DFT results

1. La2Pd4Pt2Si in #12: r2SCAN+rVV10 theoretical band gap 0.00 eV
2. Na2TlNbO4 in #121: MACE-MPA-0+D3(BJ) (machine-learned potential) lowest optical phonon at the zone centre (negative if imaginary) 37.05 cm⁻¹